Within rev-vdW-DF2, the surface reaction BH3* + F* ⟶ BH2* + HF* on the W(110) slab is found to have a breaking B-H bond distance at the TS of 1.78 angstrom, a d(H–F) at the transition state for the incipient bond of 1.08 angstrom, a TS imaginary mode frequency with a frozen slab (absolute value) of 239 cm-1, a transition-state net Bader charge of the adsorbate of -1.04 e and a zero-point energy correction to the forward activation energy of -0.08 eV.